DFT results

At the PBEsol at r2SCAN's lattice level, C on Si's site next to Zn on Si's site in diamond cubic Si (Fd-3m) (charge -1, Cs but nearly C3v symmetry) shows a ⟨d(C–Si)⟩ (defect C, 3 neighbors, 64-site cell, 1 k-point) of 1.950 Å.
At the PBEsol at r2SCAN's lattice level, a substitutional C impurity at the O site (C$_{O}$) in low quartz (SiO$_2$) (C1 geometry, q = -2) shows an average C–Si bond length over 3 bonds to the defect C of 1.766 Å.